{"compound": "magnesium aluminum oxide spinel", "system": "substitutional Gd on the Al site (Gd_Al)", "method": "r²SCAN", "non-4f unpaired-electron count for net charge +1": 1, "non-4f unpaired-electron count for net charge 0": 0.0}